Computed values

[PBEsol] Ba2PbPdO4 (space group I4/mmm) (remark: doubtful: two programs disagree under PBEsol): enthalpy of mixing ΔH_mix from the I4/mmm end members Ba₃PdO₄ and Pb₃PdO₄ = -91.00 meV atom⁻¹